Calculated properties

Co6OF11 in Amm2
functional: r2SCAN+U
m*_h,a: 2.8 mₑ

Ni3Ba2F10 in C2/m, #12
functional: r2SCAN+U
hole eff. mass (b direction): 2.4 mₑ

AcSeI in P4/nmm, #129
functional: r2SCAN+rVV10
ab-plane hole mass: 1.2 mₑ
c-axis hole mass m_h,c: 0.56 mₑ

RhFeLi3O5 in P-1, #2
functional: r2SCAN+U
hole effective mass at 23° from the normal to the ac plane: 8.1 mₑ
hole mass 21° off [1−11]: 14 mₑ
hole mass 16° off [10−1]: 36 mₑ

In2Hg3S6 in R3, #146
functional: r2SCAN+rVV10
ab-plane hole mass: 1.1 mₑ
c-axis hole mass m_h,c: 2.6 mₑ

H3O9NdS2 in P21/c, #14
functional: r2SCAN+rVV10
c-axis hole mass m_h,c: 6.2 mₑ
hole eff. mass (b direction): 46 mₑ

RaHf(PO4)2 in C2/m
functional: r²SCAN
hole eff. mass (b direction): 1.8 mₑ
hole mass 12° off [10−1]: 3.1 mₑ
hole mass 8° off [101]: 24 mₑ

AgH2F3 in C2/c, #15
functional: r²SCAN
m_h* (12° from a*): 5.7 mₑ
hole eff. mass (b direction): 5.8 mₑ